Calculated properties

MACE-MPA-0 (machine-learned potential) run on In3PAsSb in P3m1, No. 156, +4.5% shear, axes [1-100] and [0001] finished: strain energy per atom = 3.039 meV atom⁻¹, shear stress σ_s = 0.696 GPa
LDA run on Hf2S3Se in P3m1, No. 156, +3.38% shear, axes [0001] and [11-20] finished: hole effective mass (harmonic mean over directions) = 0.285 m0
PET-OMat-S (machine-learned potential) run on LaRu2As2 in I4/mmm, No. 139 finished: volume = 19.3 A^3/atom
PBEsol run on Sn3GeO8 in C2/m, No. 12, biaxially strained by +2% in the (001) plane finished: longest Ge–neighbour distance in the first coordination sphere = 1.943 Å, strain along the (001) plane normal = -2.450 %
PBEsol run on MoTe2, 2D slab, biaxially strained in plane by +4% finished: strain energy per atom = 35.49 meV atom⁻¹, average in-plane stress (tensile positive) = 3.800 N/m
MS2 run on BaSrHf2O6 in Imm2, No. 44 (remark: doubtful: it includes the strain energy of another functional's geometry) finished: E_form = -3.56 eV per atom
r2SCAN run on HfNbCN in P4/mmm, No. 123 finished: calculated density = 10.75 g/cm3, average nearest-neighbor distance = 2.234 Å, a-axis lattice constant = 3.206 Å, length of lattice vector c = 4.468 Å, avg. NN distance at the Hf site (6 neighbors) = 2.256 Å
LDA run on TaMoN2 in P-6m2, No. 187 finished: electronic density of states near the Fermi level (within about 0.2 eV) = 0.403 states/eV per atom